According to SevenNet-0 (machine-learned potential), GaNiCr<sub>4</sub>C<sub>2</sub> (P-6m2, hexagonal) has a lowest zone-center optical phonon frequency (negative if imaginary) of 63.01 cm-1.
According to r2SCAN, PdAuIn4 (P4/mmm) has a formation energy from the elements of -0.40 eV per atom.
According to r2SCAN, Cr<sub>4</sub>N (Pm-3m, cubic) has a bulk modulus K of 298 GPa.
According to r2SCAN, CuBiTe (C2/c) has a theoretical density of 8.332 g/cm^3, a mean nearest-neighbour distance of 2.621 Å, an a-axis length of 12.01 Å, a lattice constant b of 4.443 Å, a c-axis lattice parameter of 12.78 Å and a β (conventional cell) of 110.6 °.
According to PBEsol, Zr<sub>4</sub>CN (I-4m2, tetragonal) has a formation energy from the elements of -1.02 eV per atom.
According to r2SCAN+SOC, Cd<sub>2</sub>PdPt<sub>3</sub>Y<sub>2</sub> (P3m1, trigonal) has a formation energy from the elements of -0.89 eV per atom.
According to LDA+SOC, AuCu3-type YTl3 (Pm-3m) (remark: doubtful) has a D(E) averaged from about 0.2 eV below to about 0.2 eV above E<sub>F</sub> of 0.525 states/eV per atom.
According to PET-OMat-S (machine-learned potential), WHfSiGe (P2<sub>1</sub>/m, monoclinic) (remark: doubtful: it relaxed to a cell whose proportions differ from the given one's by over 8%; without LO-TO splitting) has an ω<sub>max</sub>(Γ) of 427 cm-1.